DFT results

AgFe₂GaTe₄ (I-42m) (T = 300 K) was studied in r2SCAN+rVV10, where its median free path (heat carriers) equals 76 nm, its median speed (heat carriers) equals 1.6 km/s and its median lifetime (heat carriers) equals 46 ps.
SbOSe (C2) (T = 300 K) was studied in r2SCAN+rVV10, where its median free path (heat carriers) equals 11 nm, its median speed (heat carriers) equals 1.7 km/s and its median lifetime (heat carriers) equals 6.8 ps.
Within r2SCAN+U, nickelous sulfate (Pmn2₁) (T = 600 K) is found to have a median free path (heat carriers) of 12 nm, a median speed (heat carriers) of 3.4 km/s and a median lifetime (heat carriers) of 3.4 ps.
Within r2SCAN+rVV10, TlErP2Se6 (P21) (at 300 K) is found to have a median free path (heat carriers) of 35 nm, a median speed (heat carriers) of 1.5 km/s and a median lifetime (heat carriers) of 19 ps.
Sr2FeAsO6 (Fm-3m) (at 300 K) was studied in r2SCAN+U, where its median free path (heat carriers) equals 7.3 nm, its median speed (heat carriers) equals 3.7 km/s and its median lifetime (heat carriers) equals 2.7 ps.
La2Zr2O7 (Fd-3m) (at 300 K) was studied in r2SCAN, where its median free path (heat carriers) equals 20 nm, its median speed (heat carriers) equals 3.4 km/s and its median lifetime (heat carriers) equals 5.0 ps.
Within r2SCAN+rVV10, beta-InSe (P63/mmc) (at 600 K) is found to have a median free path (heat carriers) of 42 nm, a median speed (heat carriers) of 1.6 km/s and a median lifetime (heat carriers) of 20 ps.
NiTa2O6 (P321) (at 300 K) was studied in r2SCAN+U, where its median free path (heat carriers) equals 89 nm, its median speed (heat carriers) equals 3.0 km/s and its median lifetime (heat carriers) equals 27 ps.
Within r2SCAN, cubic perovskite barium lithium fluoride (T = 300 K) is found to have a median free path (heat carriers) of 5.4 nm, a median speed (heat carriers) of 2.5 km/s and a median lifetime (heat carriers) of 2.3 ps.
rubidium cobalt trichloride (P6₃/mmc) (T = 300 K) was studied in r2SCAN+U+rVV10, where its median free path (heat carriers) equals 5.7 nm, its median speed (heat carriers) equals 2.5 km/s and its median lifetime (heat carriers) equals 2.1 ps.
Within r2SCAN+rVV10, MgPTe₃ (C2/m) (T = 600 K) is found to have a median free path (heat carriers) of 19 nm, a median speed (heat carriers) of 1.9 km/s and a median lifetime (heat carriers) of 8.8 ps.
Within r2SCAN+rVV10, Ba₂MgSe₃ (Pnma) (T = 300 K) is found to have a median free path (heat carriers) of 21 nm, a median speed (heat carriers) of 1.8 km/s and a median lifetime (heat carriers) of 11 ps.
Within r2SCAN+rVV10, Ba₂GaSnP (P2₁/m) (T = 300 K) is found to have a median free path (heat carriers) of 25 nm, a median speed (heat carriers) of 1.7 km/s and a median lifetime (heat carriers) of 15 ps.
double perovskite Sr₂HoNbO₆ (T = 600 K) was studied in r2SCAN, where its median free path (heat carriers) equals 9.7 nm, its median speed (heat carriers) equals 2.8 km/s and its median lifetime (heat carriers) equals 3.0 ps.
WMo₂O₆ (P4₂/mnm) (T = 600 K) was studied in r2SCAN+U, where its median free path (heat carriers) equals 49 nm, its median speed (heat carriers) equals 3.0 km/s and its median lifetime (heat carriers) equals 14 ps.
Within r2SCAN+rVV10, K2MgZn2Se4 (C2/m) (at 300 K) is found to have a median free path (heat carriers) of 4.6 nm, a median speed (heat carriers) of 1.9 km/s and a median lifetime (heat carriers) of 2.6 ps.